First-principles data

When silanol-terminated alpha-cristobalite SiO₂ (101) surface (4.9 single OH/nm²) after a HCl uptake of 2.5 molecules/nm² (surface unit cell of 1.63 nm²) is calculated with r2SCAN+rVV10, the mean Bader charge of lifted surface O bonded to 2 H from the added atoms, before modification is -1.46 e and the mean q_Bader(O) after modification, lifted surface O bonded to 2 added H atoms is -1.21 e. We ran r2SCAN+rVV10 on S-covered Mo(100) at a coverage of 15.2 S atoms/nm², starting from the clean surface (surface unit cell of 0.79 nm²) (remark: a rebuilt layer, which a real surface needn't reach; r2SCAN+rVV10's magnetism here may be an artefact) and found that its mean Bader charge before modification of surface Mo bonded to 3 S of the added atoms is -0.03 e, its mean Bader charge of surface Mo bonded to 3 added S, after modification is 0.65 e, its initial mean bond distance to back-bonded Mo neighbours, intact bonds, for surface Mo that takes up 3 added S is 2.702 angstrom and its mean Mo–Mo back-bond length after modification, intact back bonds of surface Mo bonded to 3 added S is 2.947 angstrom. We ran r2SCAN+rVV10 on Cl-covered Al(100) at a coverage of 3.1 Cl atoms/nm², starting from the clean surface (surface unit cell of 1.27 nm²) (remark: a rebuilt layer, which a real surface needn't reach) and found that its mean Bader charge of lifted surface Al bonded to 1 Cl from the added atoms, before modification is 0.00 e, its mean Al–Al back-bond length before modification (intact bonds, lifted surface Al bonded to 1 added Cl) is 2.820 angstrom and its post-modification mean bond distance of intact back bonds to Al for lifted surface Al coordinated by 1 added Cl is 2.649 angstrom. When 4H-SiC(0001), with one H on each top Si atom, after replacing 6.1 H per nm² by F (surface unit cell of 0.98 nm²) is calculated with r2SCAN+rVV10 (remark: on the hexagonally stacked one of this polytype's two terraces), the mean Bader charge before modification of surface Si bonded to 1 F of the added atoms is 2.87 e, the mean Bader charge of surface Si bonded to 1 added F, after modification is 3.05 e, the initial mean bond distance to back-bonded C neighbours, intact bonds, for surface Si that takes up 1 added F is 1.879 angstrom and the mean bond distance from surface Si carrying 1 added F to its back-bonded C neighbours, intact bonds, after modification is 1.868 angstrom. When aminated monoclinic HfO2(001), with 3.8 bridging NH2 and 3.8 bridging OH per nm², after replacing 0.9 NH2 per nm² by Br (surface unit cell of 1.05 nm²) is calculated with r2SCAN+rVV10 (remark: a rebuilt layer, which a real surface needn't reach; the starting surface has a lower form), the mean Bader charge before modification of surface Hf bonded to 1 Br of the added atoms is 2.66 e, the mean Bader charge of surface Hf bonded to 1 added Br, after modification is 2.65 e, the initial mean bond distance to back-bonded O neighbours, intact bonds, for surface Hf that takes up 1 added Br is 2.086 angstrom and the mean bond distance from surface Hf carrying 1 added Br to its back-bonded O neighbours, intact bonds, after modification is 2.098 angstrom. We ran r2SCAN+rVV10 on the clean RuAl(110) surface after uptake of 8.0 N atoms/nm² (surface unit cell of 1.00 nm²) (remark: r2SCAN+rVV10's magnetism here may be an artefact; this coverage is unstable against its neighbours, or a lower structure was missed) and found that its mean Bader charge before modification of surface Al bonded to 2 N of the added atoms is 1.72 e, its mean Bader charge of surface Al bonded to 2 added N, after modification is 2.30 e, its initial mean bond distance to back-bonded Ru neighbours, intact bonds, for surface Al that takes up 2 added N is 2.574 angstrom and its mean bond distance from surface Al carrying 2 added N to its back-bonded Ru neighbours, intact bonds, after modification is 2.604 angstrom. When O-covered W(110) at a coverage of 4.7 O atoms/nm², starting from the clean surface (surface unit cell of 0.85 nm²) is calculated with r2SCAN+rVV10, the mean Bader charge before modification of surface W bonded to 1 O of the added atoms is -0.07 e, the mean Bader charge of surface W bonded to 1 added O, after modification is 0.32 e, the initial mean bond distance to back-bonded W neighbours, intact bonds, for surface W that takes up 1 added O is 2.717 angstrom and the mean W–W back-bond length after modification, intact back bonds of surface W bonded to 1 added O is 2.731 angstrom. When initially bare Si0.5Ge0.5(100), with buckled dimers (p(2×2)), after adsorbing 6.5 F per nm² (surface unit cell of 1.23 nm²) is calculated with r2SCAN+rVV10 (remark: a rebuilt layer, which a real surface needn't reach; one random arrangement of the alloy), the mean Bader charge of lifted surface Si bonded to 3 F from the added atoms, before modification is 0.03 e and the mean q_Bader(Si) after modification, lifted surface Si bonded to 3 added F atoms is 2.63 e. We ran r2SCAN+rVV10 on an initially clean α-Al₂O₃(0001) slab in which 7.3 oxygen atoms per nm² have each been exchanged for 2 F (surface unit cell of 1.37 nm²) (remark: a rebuilt layer, which a real surface needn't reach) and found that its mean Bader charge of lifted surface Al bonded to 3 F from the added atoms, before modification is 2.55 e and its mean q_Bader(Al) after modification, lifted surface Al bonded to 3 added F atoms is 2.61 e. When the clean NiAl(110) surface after uptake of 17.3 O atoms/nm² (surface unit cell of 0.92 nm²) is calculated with r2SCAN+rVV10 (remark: a rebuilt layer, which a real surface needn't reach; r2SCAN+rVV10's magnetism here may be an artefact), the mean Bader charge before modification of surface Al bonded to 3 O of the added atoms is 1.51 e, the mean Bader charge of surface Al bonded to 3 added O, after modification is 2.40 e, the initial mean bond distance to back-bonded Ni neighbours, intact bonds, for surface Al that takes up 3 added O is 2.533 angstrom and the mean bond distance from surface Al carrying 3 added O to its back-bonded Ni neighbours, intact bonds, after modification is 2.697 angstrom. When a MoS₂ monolayer with an O adatom density of 8.6 nm⁻² (surface unit cell of 1.40 nm²) is calculated with r2SCAN+rVV10 (remark: a rebuilt layer, which a real surface needn't reach), the mean Bader charge of lifted surface Mo bonded to 5 O from the added atoms, before modification is 1.33 e and the mean q_Bader(Mo) after modification, lifted surface Mo bonded to 5 added O atoms is 2.50 e. When S-covered Cu(110) at a coverage of 16.7 S atoms/nm², starting from the clean surface (surface unit cell of 0.72 nm²) is calculated with r2SCAN+rVV10 (remark: a rebuilt layer, which a real surface needn't reach), the mean Bader charge before modification of surface Cu bonded to 1 S of the added atoms is 0.01 e, the mean Bader charge of surface Cu bonded to 1 added S, after modification is 0.10 e, the initial mean bond distance to back-bonded Cu neighbours, intact bonds, for surface Cu that takes up 1 added S is 2.519 angstrom and the mean Cu–Cu back-bond length after modification, intact back bonds of surface Cu bonded to 1 added S is 2.526 angstrom. We ran r2SCAN+rVV10 on initially bare bixbyite In2O3(111), after replacing 3.4 O per nm² by S (1.78 nm² cell) and found that its mean Bader charge before modification of surface In bonded to 1 S of the added atoms is 1.91 e, its mean Bader charge of surface In bonded to 1 added S, after modification is 1.80 e, its initial mean bond distance to back-bonded O neighbours, intact bonds, for surface In that takes up 1 added S is 2.186 angstrom and its mean bond distance from surface In carrying 1 added S to its back-bonded O neighbours, intact bonds, after modification is 2.173 angstrom. When NH₂/NH-terminated a-Si₃N₄ with 5.2 HF/nm² adsorbed (rearranged structure) (surface unit cell of 1.16 nm²) is calculated with r2SCAN+rVV10 (remark: a rebuilt layer, which a real surface needn't reach; one patch of a glass that a learned potential made), the mean Bader charge of lifted surface N bonded to 2 H from the added atoms, before modification is -2.19 e, the mean q_Bader(N) after modification, lifted surface N bonded to 2 added H atoms is -1.35 e, the average length on the unmodified surface of the back bonds to Si that stay intact, for surface N later lifted and bonded to 2 added H is 1.728 angstrom and the average length of the intact N–Si back bonds after surface modification (lifted surface N bonded to 2 added H) is 1.700 angstrom. When Cl-substituted, OH-terminated amorphous InGaZnO₄ (rearranged, 3.4 OH nm⁻² replaced) (surface unit cell of 1.16 nm²) is calculated with r2SCAN+rVV10 (remark: a rebuilt layer, which a real surface needn't reach; one patch of a glass that a learned potential made), the mean Bader charge before modification of surface Zn bonded to 1 Cl of the added atoms is 1.33 e, the mean Bader charge of surface Zn bonded to 1 added Cl, after modification is 1.27 e, the initial mean bond distance to back-bonded O neighbours, intact bonds, for surface Zn that takes up 1 added Cl is 1.977 angstrom and the mean bond distance from surface Zn carrying 1 added Cl to its back-bonded O neighbours, intact bonds, after modification is 1.947 angstrom. We ran r2SCAN+rVV10 on rearranged hydroxylated h-La₂O₃(0001) (OH-terminated) + 0.8 adsorbed HCl/nm² (surface unit cell of 1.20 nm²) and found that its mean Bader charge before modification of surface O bonded to 1 H of the added atoms is -1.34 e, its mean Bader charge of surface O bonded to 1 added H, after modification is -1.31 e, its initial mean bond distance to back-bonded La neighbours, intact bonds, for surface O that takes up 1 added H is 2.308 angstrom and its mean bond distance from surface O carrying 1 added H to its back-bonded La neighbours, intact bonds, after modification is 2.497 angstrom. We ran r2SCAN+rVV10 on the initially bare (100) surface of TiN after replacing 1.4 N per nm² with 3 F each (surface unit cell of 0.71 nm²) and found that its mean Bader charge before modification of surface Ti bonded to 1 F of the added atoms is 1.82 e, its mean Bader charge of surface Ti bonded to 1 added F, after modification is 1.81 e, its initial mean bond distance to back-bonded N neighbours, intact bonds, for surface Ti that takes up 1 added F is 2.095 angstrom and its mean bond distance from surface Ti carrying 1 added F to its back-bonded N neighbours, intact bonds, after modification is 2.055 angstrom. When initially bare α-MoO3(010), after adsorbing 5.4 HF per nm² (1.29 nm² cell) is calculated with r2SCAN+rVV10 (remark: a rebuilt layer, which a real surface needn't reach; the slab may be too thin), the mean Bader charge of lifted surface O bonded to 2 H from the added atoms, before modification is -0.70 e and the mean q_Bader(O) after modification, lifted surface O bonded to 2 added H atoms is -1.20 e. We ran r2SCAN+rVV10 on O/Ge(100), coverage 6.3 O nm⁻², adsorbed on the clean p(2×2) buckled-dimer reconstruction (surface unit cell of 1.28 nm²) (remark: a rebuilt layer, which a real surface needn't reach) and found that its mean Bader charge of lifted surface Ge bonded to 2 O from the added atoms, before modification is 0.07 e and its mean q_Bader(Ge) after modification, lifted surface Ge bonded to 2 added O atoms is 1.32 e. When reconstructed fluorinated β-Ga₂O₃(010) with terminal and bridging F after adsorption of 0.7 HF/nm² (surface unit cell of 1.37 nm²) is calculated with r2SCAN+rVV10 (remark: a rebuilt layer, which a real surface needn't reach), the mean Bader charge before modification of surface O bonded to 1 H of the added atoms is -1.32 e, the mean Bader charge of surface O bonded to 1 added H, after modification is -1.29 e, the initial mean bond distance to back-bonded Ga neighbours, intact bonds, for surface O that takes up 1 added H is 1.873 angstrom and the mean bond distance from surface O carrying 1 added H to its back-bonded Ga neighbours, intact bonds, after modification is 1.904 angstrom. We ran r2SCAN+rVV10 on Si(110):H, one H on each top Si atom, after substituting Br for 0.8 H per nm² (surface unit cell of 1.25 nm²) and found that its mean Bader charge before modification of surface Si bonded to 1 Br of the added atoms is 0.67 e, its mean Bader charge of surface Si bonded to 1 added Br, after modification is 0.41 e, its initial mean bond distance to back-bonded Si neighbours, intact bonds, for surface Si that takes up 1 added Br is 2.346 angstrom and its mean Si–Si back-bond length after modification, intact back bonds of surface Si bonded to 1 added Br is 2.344 angstrom. When the previously adsorbate-free (100) face of MgO loaded with 11.4 HF per square nanometer (surface unit cell of 1.41 nm²) is calculated with r2SCAN+rVV10 (remark: a rebuilt layer, which a real surface needn't reach), the mean Bader charge before modification of surface Mg bonded to 1 F of the added atoms is 1.74 e, the mean Bader charge of surface Mg bonded to 1 added F, after modification is 1.75 e, the initial mean bond distance to back-bonded O neighbours, intact bonds, for surface Mg that takes up 1 added F is 2.102 angstrom and the mean bond distance from surface Mg carrying 1 added F to its back-bonded O neighbours, intact bonds, after modification is 2.109 angstrom. When H-covered Rh(111) at a coverage of 12.1 H atoms/nm², starting from the clean surface (surface unit cell of 0.75 nm²) is calculated with r2SCAN+rVV10 (remark: its electronic state is in doubt; r2SCAN+rVV10's magnetism here may be an artefact), the mean Bader charge before modification of surface Rh bonded to 2 H of the added atoms is -0.05 e, the mean Bader charge of surface Rh bonded to 2 added H, after modification is 0.08 e, the initial mean bond distance to back-bonded Rh neighbours, intact bonds, for surface Rh that takes up 2 added H is 2.668 angstrom and the mean Rh–Rh back-bond length after modification, intact back bonds of surface Rh bonded to 2 added H is 2.674 angstrom. We ran r2SCAN+rVV10 on initially clean NiSi(010) (Pnma setting, b the shortest axis) after adsorption of 0.9 Br/nm² (surface unit cell of 1.13 nm²) (remark: the starting surface has a lower form) and found that its mean Bader charge before modification of surface Si bonded to 1 Br of the added atoms is 0.28 e, its mean Bader charge of surface Si bonded to 1 added Br, after modification is 0.77 e, its ⟨d⟩ before modification (intact back bonds to Ni and Si, surface Si receiving 1 added Br) is 2.349 angstrom and its mean back-bond length after the modification step for surface silicon bearing 1 added Br (intact bonds to nickel and silicon only) is 2.394 angstrom.